{"compound": "TaNb2AsO10", "space_group": "Amm2, no. 38", "method": "optB88-vdW", "remark": "doubtful: it includes the strain energy of another functional's geometry", "enthalpy of formation [eV atom⁻¹]": -2.36}